{"formula": "GeO4Zr", "case": "(001)-cut slab, ≈11-Å-thick layer", "xc": "HSE06@PBE", "calculated bandgap [eV]": 5.6}